Ga2Al5As4Sb3 [R3m, #160], neutral Al vacancy (site 4 of 5), 42-atom cell, from the pure elements
functional: r2SCAN
remark: doubtful
formation energy E_f: 3.98 eV

HfOsAs [P31m, #157], neutral Os vacancy, 27-atom cell, from the pure elements
functional: r2SCAN
remark: doubtful: it includes the strain energy of another functional's geometry
formation energy E_f: -0.11 eV

Nb2FeB2 [P4/mbm], neutral B interstitial, 30-atom cell
functional: PBEsol+DMFT
maximum PM-phase persistent d-shell moment: 1.636 μB
largest instantaneous d-shell magnetic moment: 2.179 μB

NbW [P4/nmm, #129]
functional: r2SCAN
cell parameter a: 3.214 Å
lattice parameter c: 6.518 Å
crystallographic density D_x: 13.65 g/cm3
mean nearest-neighbor separation: 2.776 Å
avg. distance from Nb to its 14 NNs: 2.994 Å

(110) TaRu2In surface [Fm-3m, #225], 4.5 Å film
functional: BEEF-vdW
workfunction: 4.77 eV

MgCdZn4O6 [Pm, #6], neutral O vacancy (site 5 of 6), 24-atom cell, from the pure elements
functional: PBEsol
formation energy E_f: 4.31 eV

BaAuGa2 [R-3m, #166]
functional: HSE06
calculated electronic band gap: 0.00 eV

(010) SrAu2SnSe4 surface [I222, #23], 11.8 Å film
functional: SOGGA
electron affinity: 4.16 eV